Calculated properties

Compound & Space group & System & Theory & Remark & Substitution energy [eV] \\
\hline
Ta$_2$RhC & R$\bar{3}$m, no. 166 & molybdenum incorporated on the tantalum sublattice (MoTa), on 1 of 14 sublattice sites & r2SCAN+SOC & doubtful: it includes the strain energy of another functional's geometry & 1.1 \\
BaSr2AlO4F & I4/mcm & Ca substituting for Sr, 1 in 8 & OFR2 & doubtful: it includes the strain energy of another functional's geometry & 0.0 \\
antiperovskite Sr3SnO & Pm-3m & P substituting for O, 1 in 7 & SevenNet-l3i5 (machine-learned potential) & - & 4.6 \\
Sr$_2$Pt$_3$NiAl$_4$ & C222, no. 21 & potassium incorporated on the strontium sublattice (KSr), on 1 of 6 sublattice sites & hybrid DFT (HSE06) & - & 1.9 \\
Sr2NbN3 & C2/c & P substituting for N (site 3 of 4), 1 in 12 & optB88-vdW & doubtful: it includes the strain energy of another functional's geometry & 1.3 \\
Nb$_2$Pd$_9$Bi & P4/mmm, no. 123 & scandium incorporated on the niobium sublattice (ScNb), on 1 of 4 sublattice sites & hybrid DFT (HSE06) & - & -2.6 \\
K$_2$NaInAs$_2$ & C2/c, no. 15 & phosphorus incorporated on the arsenic sublattice (PAs), on 1 of 8 sublattice sites & AM05 & doubtful: it includes the strain energy of another functional's geometry & 0.2 \\
calcium wolframate (CaWO$_4$) & C2/c, no. 15 & barium incorporated on the calcium sublattice (BaCa), on 1 of 4 sublattice sites & DFT (r2SCAN) & - & 0.7 \\
La$_2$NiAl$_4$Ge$_2$ & I4/mmm, no. 139 & calcium incorporated on the lanthanum sublattice (CaLa), on 1 of 8 sublattice sites & PET-OMAD-S (machine-learned potential) & - & 0.3 \\
In2PSb & Pm & Al substituting for In (site 4 of 6), 1 in 12 & rev-vdW-DF2 & - & -0.6 \\
Ra$_2$ZnTeO$_6$ & Fm$\bar{3}$m, no. 225 & copper incorporated on the zinc sublattice (CuZn), on 1 of 4 sublattice sites & hybrid DFT (HSE06) & doubtful: it includes the strain energy of another functional's geometry & 2.2 \\
MgPt$_5$As & P4/mmm, no. 123 & silver incorporated on the magnesium sublattice (AgMg), on 1 of 4 sublattice sites & DFT (r2SCAN) & - & 3.1 \\
β-tantalum heminitride & - & barium incorporated on the tantalum sublattice (BaTa), on 1 of 18 sublattice sites & BEEF-vdW & - & 5.6 \\
Cd$_2$HgSeTe$_2$ & C2, no. 5 & antimony incorporated on the tellurium sublattice (SbTe), on 1 of 8 sublattice sites & DFT (r2SCAN) & - & 1.3 \\
Zr$_2$Pt$_3$NiSi$_4$ & P$\bar{4}$m2, no. 115 & zinc incorporated on the nickel sublattice (ZnNi), on 1 of 4 sublattice sites & MACE-MPA-0 (machine-learned potential) & - & 0.9 \\
Ir$_3$PtGa$_4$ & P4/mmm, no. 123 & mercury incorporated on the gallium sublattice (HgGa) (14-fold site), on 1 of 16 sublattice sites & N12 & doubtful: it includes the strain energy of another functional's geometry & 2.5 \\
TaGe & P213 & Sn substituting for Ge, 1 in 16 & r2SCAN+SOC & doubtful: it includes the strain energy of another functional's geometry & 1.0 \\
Ba$_2$LaNbO$_6$ & C2/m, no. 12 & iridium incorporated on the niobium sublattice (IrNb), on 1 of 4 sublattice sites & optB88-vdW & doubtful: it includes the strain energy of another functional's geometry & 7.5 \\
Ag2Ga2Se3Te & C2 & Sb substituting for Se (site 1 of 2), 1 in 12 & DFT (LDA) & doubtful: it includes the strain energy of another functional's geometry & 1.4 \\
3R-silver indium oxide & - & mercury incorporated on the indium sublattice (HgIn), on 1 of 7 sublattice sites & DFT (LDA) & doubtful: it includes the strain energy of another functional's geometry & 4.2 \\
CaNiO$_3$ & R$\bar{3}$c, no. 167 & yttrium incorporated on the calcium sublattice (YCa), on 1 of 8 sublattice sites & hybrid DFT (HSE06) & doubtful: it includes the strain energy of another functional's geometry & -4.5 \\
Cs3RbCd2Pb2 & Pm & In substituting for Pb (site 2 of 2), 1 in 8 & hybrid DFT (HSE06) & - & 0.7 \\
W$_2$FeB$_2$ & P4/mbm, no. 127 & copper incorporated on the iron sublattice (CuFe), on 1 of 6 sublattice sites & r2SCAN+rVV10 & - & 1.0 \\
Sn$_2$Pt$_2$S$_5$Se$_3$ & Pm, no. 6 & antimony incorporated on the sulfur sublattice (SbS) (site 2 of 5), on 1 of 10 sublattice sites & HSE06+D3(BJ) & - & 1.8 \\